Computed values

## zincite (ZnO), Se_O center, charge +1, spin 1/2, about C1 symmetry, nucleus: O with 4 Zn at 1.92 to 2.00 Å, 3.28 Å from the atom with the most spin
hybrid DFT (HSE06) results
remark: rough, as it's sensitive to the k-mesh
isotropic hyperfine interaction with the oxygen-17 nucleus: -5.79 MHz
¹⁷O dipolar hyperfine coupling T (A∥ = a_iso + 2T): -6.70 MHz

## gaseous GaCl2(NMe2), name: dichloro(dimethylamido)gallium
PBE0-D3(BJ)//ωB97X-D3(BJ) results
remark: not checked against measurements
first adiabatic ionization energy: 8.23 eV
AEA: 1.21 eV
vertical electron detachment energy of the anion: 2.28 eV